Simulation summary

When Zr2CN(11-20) (R-3m) (slab thickness = 4.9 Å) is calculated with PBE, the average nearest-neighbor distance ⟨dNN⟩ is 2.249 angstrom, the distance between the top and bottom atomic planes of the slab is 3.308 angstrom and the separation of the closest pair of atoms is 2.230 angstrom.
We ran PBE on HfMoN2(11-20) (P-6m2) (slab thickness = 5.5 Å) and found that its average nearest-neighbor distance ⟨dNN⟩ is 2.106 angstrom, its distance between the top and bottom atomic planes of the slab is 4.402 angstrom and its separation of the closest pair of atoms is 2.019 angstrom.